DFT results

* cubic cobalt (Fm-3m), kink on the close-packed B-type step (triangular microfacet) on the (111) surface, unreconstructed, from the vicinal (9 11 5) surface with kinks 6.1 Å apart and terraces 7.1 Å wide: GGA-PBEsol lowering of the kink energy by relaxation 24 meV, number of missing neighbours per kink (within 2.94 Å, beyond the straight step's) 1